First-principles data

| Formula | Space group | Case | measured | Functional | Remark | Result |
|---|---|---|---|---|---|---|
| Ba2SrHf3O9 | Amm2 | on the lattice of Ba2SrTi3O9 | - | DFT (PBEsol) | - | electron effective mass m* 0.41 m_e |
| ordered GeS0.2Se0.4Te0.4 | Cm | ε_biax = -3% in the (001) plane | - | DFT (PBEsol) | - | volume 22.5 Å^3/atom |
| ordered Sn0.5Ge0.25Si0.25 | P-4m2 | - | - | PET-MAD-S 1.6 (machine-learned potential) | without LO-TO splitting | ω_max(Γ) 324 1/cm |
| LaYSc2O6 | Cm | ε_biax = +2% in the (001) plane | - | DFT-LDA | doubtful | mh* (harmonic average over directions) 1.633 m_e |
| Ge5SnN8 | I-4 | - | - | r2SCAN meta-GGA | - | calculated lowest direct band-gap energy E_dir 2.150 eV |
| rock salt vanadium monocarbide | - | - | - | PW91 | - | N(EF) 0.538 states/eV per atom; mean Fermi velocity ⟨vF⟩ 4.844 10⁵ m/s |
| ordered RuCl1.5Br1.5 | Amm2 | uniaxially strained by +2% along [100] | - | vdW-DF-C09 | - | DOS near EF (about ±0.2 eV) 0.733 states/eV per atom; strain energy 3.218 meV/atom; stress along the uniaxial loading direction (positive for tension) 1.877 GPa |
| WNi2Al | Fm-3m | - | - | DFT (PBEsol) | - | bulk modulus K 231 GPa |
| Pb3SnTi2O9 | Cmmm | external pressure of 1.5 GPa | - | PET-OMat-S (machine-learned potential) | - | volume 12.9 Å^3/atom |
| BaSb2Te4 | - | sheet | - | r2SCAN meta-GGA | - | calculated VBM–CBM gap 1.01 eV |
| monoclinic zirconium dioxide | - | - | formation enthalpy -1080 kJ/mol (monoclinic, 298 K) | r2SCAN+rVV10 | doubtful: it includes the strain energy of another functional's geometry | formation energy -3.86 eV atom⁻¹ |
| ordered In0.5Ga0.5S | P-6m2 | - | - | PBE+D3(BJ) | without LO-TO splitting | ω_max(Γ) 333 1/cm |
| Ca3BN2Br3 | R32 | ε_biax = +3% in the (0001) plane | - | DFT (PBEsol) | - | volume 25.0 Å^3/atom |
| RbCdGeAs2 | P-1 | - | - | DFT (PBE) | - | maximum distance from Cd to its first-shell neighbors 3.259 angstrom |
| Al6P4SbAs | Pm | - | - | PET-MAD-S 1.6+D3(BJ) (machine-learned potential) | - | volume 21.9 Å^3/atom |
| ordered Sn0.5Si0.5O2 | Cmmm | (001) in-plane biaxial strain of -1.5%, no out-of-plane cell relaxation | - | GW (G0W0@PBE) | - | calculated lowest direct band-gap energy E_dir 4.676 eV |